Formula & Space group & Case & Functional & Remark & Result \\
\hline
gaseous Cu(P(CH3)3)(acac) & - & acac: acetylacetonate & PBE0-D3(BJ) & - & μ 3.50 D; HOMO energy -5.52 eV; calculated HOMO-LUMO gap 5.09 eV; zero-point vibrational energy (ZPVE) 595.5 kJ mol⁻¹; standard entropy S° at 298 K 558 J/(mol K) \\
gaseous AuMe2 & - & name: dimethylgold & binary-encounter-Bethe (BEB) theory on Hartree-Fock orbitals with an ωB97M-V threshold & not checked against measurements; Hartree-Fock's electronic state may differ from DFT's & total electron ionization cross section at 10 eV 0.227 Å²; total electron ionization cross section at 12 eV 0.691 Å²; total electron ionization cross section at 15 eV 1.85 Å²; total electron ionization cross section at 20 eV 4.55 Å²; total electron ionization cross section at 30 eV 8.31 Å²; total electron ionization cross section at 50 eV 11.4 Å² \\
freestanding Hf₀.₅Zr₀.₅O₂ membrane with (001) faces and 2 cation layers, derived from the polar oIII polymorph (Pca2_1) & - & polar c axis, layer-by-layer Hf/Zr ordering, 2 adsorbed H₂O per face per 26 Å² surface unit cell & r2SCAN+rVV10 & not checked against measurements; it may have no barrier to the lower form; only metastable & mean QTAIM charge of the cations in cation plane 1 from the surface at the positive end of the polarization 2.68 e; mean QTAIM charge of the cations in cation plane 2 from the surface at the positive end of the polarization 2.71 e \\
bare α-Al2O3(0001) & - & C atom (in C4H12NSi; bonded to 2 H, N and C; one of 2 alike) of reacted SiH3(NEt2) (split into C4H12NSi (on Al and O) and H (on Al)), coverage 0.73 per nm² & r2SCAN+rVV10 & other products may be lower & internuclear distance of the carbon-hydrogen bond 1.09 Å; internuclear distance of the carbon-nitrogen bond 1.50 Å; bond length d(C-C) 1.52 Å; Δz above the uppermost heavy atom of the adsorbate-free surface 2.8 Å \\
stack of α-In2Se3-type In2S3 (fourfold side down), α-In2Se3-type In2S3 (fourfold side up) and α-In2Se3-type In2S3 (fourfold side down) (bottom to top) in AbBcA BaCcB CaAbC stacking & - & site order: bottom to top, uppercase = anion & optB86b-vdW & not checked against measurements & in-plane lattice constant held at the single-layer value 3.882 Å; interlayer binding energy Eb per interface 19.42 meV/Å²; electrostatic potential step Δφ across the slab (vacuum above minus below) -1429.1 mV; out-of-plane 2D polarization (positive upward) -12.654 pC/m \\
am-InGaZnO₄ & - & Ga atom (with a share of the trapped electrons; neighbours O at 1.92, 1.94 and 1.94 Å; nearest metal Zn at 2.48 Å; 3.1 Å from the defect) at interstitial H (charge -1; as a hydroxyl; nearest metals Ga at 2.4 Å, Ga at 2.5 Å, Zn at 2.8 Å, Ga at 2.9 Å and Ga at 3.1 Å) & r2SCAN ΔSCF & not checked against measurements; a learned potential made the glass; metals trap two of the electrons, and in HSE06 such forms are almost never as stable as charge +1; without the cell's charged background, about 0.2 eV higher per unit of positive charge & Ga 2p chemical shift in binding energy, referenced to the average of all Ga sites in the defect-free film -0.60 eV \\
tetragonal SrTiO3 & I4/mcm & vacancy of Ti, charge -1, spin 1/2, about C1 symmetry, nucleus: O with 2 Ti at 1.86 to 2.06 Å and 3 Sr at 2.70 to 2.84 Å, 2.9 Å from the atom with the most spin & DFT-HSE06 & this charge is never the stable one; the state is in doubt; some of the distortion may be the host's own & ¹⁷O hyperfine coupling (Axx + Ayy + Azz)/3 -4.78 MHz; b(¹⁷O) in A∥ = a + 2b -2.96 MHz; ¹⁷O NQCC 1.13 MHz; asymmetry parameter η 0.69; site spin magnetisation (Voronoi-cell integration) 0.017 electrons; integrated s spin density inside the atomic PAW sphere 0.001 electrons \\
a free-standing (111) film of 2 cation layers cut from polar orthorhombic (Pca21) HfO2 & - & polar axis c, with 1 × (OH⁻ added on the positive face and H⁺ added on the negative face) per 45 Å² cell & PBEsol on r2SCAN+rVV10 geometries & not checked against measurements & γ_surf (mean of both faces, relative to the crystal and free H2O at 0 K) 1.0 J/m^2; relative energy ΔE taking the bulk m-phase (P21/c) and isolated H₂O at 0 K as zero 757.6 meV per cation; bulk energy difference ΔE, parent phase minus monoclinic (P21/c) phase 60.0 meV per cation; total-energy change per pair of compensating surface charges, relative to the bare film, with H₂O consumed (negative if favored) -1.617 eV \\
reaction Ru(cymene)(chd)* → Ru(cyclo[C(CH(CH3)2)CHCHC(CH2)CHCH])(chd)* + H* on Ru(0001) precovered with 3.8 NH per nm² & - & 1.59 nm² cell, chd: 1,3-cyclohexadiene, cymene: p-cymene & rev-vdW-DF2 & this method missed its lab check on clean surfaces' barriers; any barrier to entering the layer is left out & ETS relative to the gas-phase reactant -0.70 eV \\
O in place of one Pd atom in the top plane of the Pd(111) surface & - & O relaxes off the site & rev-vdW-DF2 & metastable, as the impurity lies lower away from the site & Δz of O from the topmost clean-surface atoms (positive outward) 1.07 Å; O displacement from the ideal lattice site 1.97 Å; distance from the oxygen atom to its nearest palladium neighbor 1.90 Å; partial charge on O from Bader analysis -0.62 e; maximum atomic displacement d_max in the host 0.07 Å \\
interstitial H near the a-HfO₂/a-SiO₂ interface & - & d = 0.8 Å from interface 1 into a-SiO₂, bonding: 1 O (q = +1), 1 Hf (q = -1) & DFT-HSE06 & one site in one model; a metastable level; the H stays a proton, with its electrons on the stack's own atoms; not converged with the cell's size; this method missed its lab check & +1/0 CTL referenced to the VBM of amorphous HfO₂ 4.91 eV; E_CBM(a-HfO₂) − ε(+1/0) 0.65 eV; +1/0 CTL referenced to the VBM of amorphous SiO₂ 5.73 eV; E_CBM(a-SiO₂) − ε(+1/0) 1.74 eV \\
Cu at the Σ13(431)[1̄11] symmetric tilt GB in bcc Mo & - & substitutional solute on the Mo site, 3.95 atoms nm⁻² & DFT-r2SCAN & - & nearest-neighbour Cu–Mo spacing (minimum) 2.42 Å; nearest-neighbor Cu-Cu distance (shortest) 2.73 Å; QTAIM (Bader) atomic charge of the Cu solute -0.55 e; dilation normal to the GB plane relative to the clean GB -0.18 Å \\
CH₃NH₂* → CH₂NH₂* + H* on the Si-terminated C54-TiSi₂(111) surface & - & - & harmonic transition-state theory on r2SCAN+rVV10//rev-vdW-DF2 & the same calculation in rev-vdW-DF2 missed its lab check on barriers; the barrier may be too low, as DFT didn't follow the whole path & log10(kf/s⁻¹) at 200 °C -1.5; log10(kf/s⁻¹) at 300 °C 0.9; log10(kf/s⁻¹) at 400 °C 2.5; log10(k_rev/s⁻¹) at 300 °C, per site at unit coverages 2.3; reactive sticking coefficient at 300 °C (log10) -8.6 \\
gas-phase reaction Hf(CH3O)(MeCp)2(CH3) + B(OH)(OSiH3)2 → Hf(OB(OSiH3)2)(MeCp)2(CH3) + CH3OH & - & second reactant: a molecular model of boron's hydroxyl; surface modeled: silica & ωB97X-D3(BJ) & - & entropy of reaction at 298 K and 1 bar -30.3 J/(mol K); ZPE contribution to the enthalpy of reaction -0.3 kJ mol⁻¹ \\
amorphous In-Ga-Zn-O (In:Ga:Zn = 1:2:1) & - & O atom (neighbours Ga at 1.94 Å (which has 5 O), Zn at 2.05 Å (4 O), Zn at 2.15 Å (4 O), In at 2.34 Å (6 O); 2.47 Å from the defect) at interstitial H (charge 0; as H on metal; nearest metals Zn at 1.7 Å, Ga at 2.5 Å, Ga at 2.8 Å, Ga at 2.9 Å and In at 2.9 Å) & DFT-r2SCAN & a learned potential made the glass; this form is never the stable one in HSE06 & local s spin magnetization inside the PAW sphere 0.004 electrons; atomic p spin population (PAW sphere) 0.102 electrons \\
AlCl₃ at the mono-Cl-terminated Si(111) surface, one Cl per topmost Si & - & non-dissociative adsorption, θ = 0.87 nm⁻² & RPA@PBEsol//r2SCAN+rVV10 & not checked against measurements; counts from the monomer, though the vapour can be largely dimers & binding energy to the surface (negative if bound) -0.27 eV \\
otherwise H-covered Si(001)-2×1 & - & reaction I* + H* → HI(g) (recombinative desorption) at facing atoms of two dimer rows (Si-I and Ge-H), 2.36 nm² cell & RPBE//r2SCAN+rVV10 & not checked against measurements; a state with two lone dangling bonds may have a lower, spin-polarized form & net reaction energy to the desorbed, separated products 2.49 eV \\
O atom adsorbed on Rh(211) at an O precoverage of 16.9 nm⁻² & - & lateral cell area: 1.07 nm² & rev-vdW-DF2 & the surface itself rearranges; an adsorbed state may be short-lived; the layer has a lower arrangement that the search missed; may include a further rebuilding of the surface; the layer is metastable & shortest adsorbate-to-substrate O–Rh bond distance 1.96 Å \\
In-Ga-O in the amorphous phase (In:Ga at. ratio 1:2) & - & O atom (bonded to 1 In and 3 Ga; 3.27 Å from the defect) at an O vacancy (charge +2; the missing O was bonded to 1 In and 2 Ga; nearest metals Ga at 1.7 Å, Ga at 1.9 Å, In at 2.2 Å, In at 3.2 Å and Ga at 3.5 Å) & DFT-r2SCAN & such values missed their lab check; a learned potential made the glass & C_Q (e²qQ/h) of ¹⁷O -2.21 MHz; electric field gradient asymmetry parameter 0.54 \\
the gas-phase dissociative ionization e⁻ + RuS3 → RuS2 + S⁺ + 2 e⁻ & - & - & CCSD(T)//ωB97X-D3(BJ) & not checked against measurements; some of this molecule's thresholds have a large triples correction; a ground state's spin is unsure & Eth (thermochemical, 0 K) 14.34 eV \\
the gas-phase reaction MoO2(Me-amd)2 + NH3 → MoO2(NH2)(Me-amd) + HMe-amd & - & Me-amd: N,N'-dimethylacetamidinato & ωB97M-V//PBE0-D3(BJ) & not checked against measurements & ΔH_rxn at 298 K 42.5 kJ mol⁻¹; free energy change ΔG for the reaction at 298 K, 1 bar 30 kJ mol⁻¹; free energy change ΔG for the reaction at 500 K, 1 bar 19 kJ mol⁻¹; free energy change ΔG for the reaction at 700 K, 1 bar 7 kJ mol⁻¹ \\
thermal ALD of Al₃Ti on Al-terminated Al₃Ti(110) using Ti(CH₃CH(CH₃)O)4 followed by AlCl₃ and then H₂ & - & doses: 10 Pa for 2 s then 100 Pa for 10 s then 100 Pa for 10 s, with 5 s purges & a mean-field microkinetic model on optB88-vdW//rev-vdW-DF2 (worse than guessing on published processes) & this model missed its lab check; the model has no sink for the precursor's carbon, so any that stays limits growth; saturation is unsure, as dense layers rebuild the surface; no growth of Al3Ti, with solid TiC favoured; that may be false, as this functional puts deposition too far uphill; not yet steady & net number of Al atoms deposited per unit area per cycle at 100 °C -0.0072 atoms/nm²; net number of Ti atoms deposited per unit area per cycle at 100 °C 0.024 atoms/nm² \\
rutile-type TiO₂ with 1 Al on the Ti sublattice and 1 F on the O sublattice per 8-formula-unit cell & - & lowest-energy configuration found, (110) film epitaxially strained to IrO₂, space group Cm, axes of the ideal rutile cell with a ≤ b & DFT-PBEsol & the same calculation in r2SCAN+rVV10 missed its lab check; the cell is polar, so this may be a frozen ferroelectric's response; r2SCAN+rVV10 missed a lab check of how strain shifts anatase's soft mode; undoped rutile TiO2 comes out much too soft & frequency of the a-polarised soft phonon 63 cm⁻¹; soft-mode wavenumber along b 63 cm⁻¹; frequency of the soft mode polarized along c 239 cm⁻¹; ratio of the soft-mode dielectric strength to the ionic permittivity along a 0.15; b-axis soft-mode contribution normalized to the b-axis ionic dielectric constant 0.15; proportion of the ionic dielectric response along c arising from the soft phonon 0.33 \\
amorphous In-Ga-Zn oxide (In:Ga:Zn = 4:1:1) & - & In atom (bonded to 6 O; 3.15 Å from the defect) at interstitial H (charge +1; as a hydroxyl; nearest metals In at 2.5 Å, In at 2.6 Å, In at 2.8 Å, Ga at 3.1 Å and In at 3.1 Å) & LAK on r2SCAN geometries & such values missed their lab check, which had only other elements; a learned potential made the glass & QCC C_Q for In-115 -255 MHz \\
gaseous Rh(OMe)3⁺ & - & doublet, cation of: trimethoxorhodium & ωB97X-D3(BJ) & - & Rh(center)–O(ligand) distance 1.787 Å; angle between two Rh–O bonds 120 deg \\
gas-phase reaction CH3C(O)OH + SiF(OSiH3)3 → HF + Si(OSiH3)3(OC(O)(CH3)) & - & second reactant: a molecular model of a fluoride; surface modeled: silica & PBE0-D3(BJ)//ωB97X-D3(BJ) & not checked against measurements & ΔrH(298 K) 38.5 kJ mol⁻¹ \\
amorphous In-Ga-Zn oxide (In:Ga:Zn = 1:1:2) & - & Zn atom (bonded to 5 O at 1.97 to 2.38 Å), defect-free, quenched sample 5 & r2SCAN with semicore states & such values missed their lab check; a learned potential made the glass & ⁶⁷Zn quadrupole coupling C_Q (eQV_zz/h) -12.1 MHz \\
W(CH₃)₄(a) → W(CH₃)₃(a) + CH₃(a) on the tungsten (110) surface & - & - & harmonic transition-state theory on rev-vdW-DF2 & this method missed its lab check on barriers & log10(kf/s⁻¹) at 200 °C 12.5; log10(kf/s⁻¹) at 300 °C 12.6; log10(kf/s⁻¹) at 400 °C 12.7; log10(k_rev/s⁻¹) at 300 °C, per site at unit coverages 6.4 \\
the aqueous cleavage of the W-O bond of WO2(OH)-OWO2OH (a cluster model of WO3) by acetic acid & - & 3 further explicit waters, etchant at 1 mol/L, a path on which the metal first binds the new group & PBE0-D3(BJ)/SMD//B3LYP-D4 & this method missed its lab check; no saddle was found, so a constrained structure stands in for it; includes the metal's uptake of water; the metal may hold too few waters; forms with a further bridge, which can be much lower, were left out & Gibbs energy ΔG of the W–O bond-breaking transition state TS3 at 25 °C referenced to infinitely separated reactants 23.4 kJ mol⁻¹ \\
CH₂CH* → CH₂C* + H* step on the Al-terminated γ-TiAl(110) slab & - & - & harmonic transition-state theory on rev-vdW-DF2 & this method missed its lab check on barriers & log10(kf/s⁻¹) at 200 °C 10.9; log10(kf/s⁻¹) at 300 °C 11.4; log10(kf/s⁻¹) at 400 °C 11.7; log10(k_rev/s⁻¹) at 300 °C, per site at unit coverages 6.1 \\
Cl on O's site in amorphous In-Zn oxide (In:Zn = 1:1) & - & at an O site originally bonded to Zn at 1.93 Å, In at 2.11 Å, In at 2.13 Å, In at 2.62 Å & DFT-r2SCAN & a learned potential made the glass; not checked against measurements; one site in one model; includes a lasting rearrangement of the glass; in a larger cell the conduction band may take its electrons & trap depth Ec − Et (-/+) -1.23 eV \\
polar orthorhombic (Pca21) Hf0.5Zr0.5O2 with Sc on 6.25% of the cation sites and W on 3.12% of the cation sites & - & stress-free, one quasi-random Zr15Hf14Sc2WO64 cell & DFT-HSE06 & not checked against measurements & mean optical dielectric constant 4.59 \\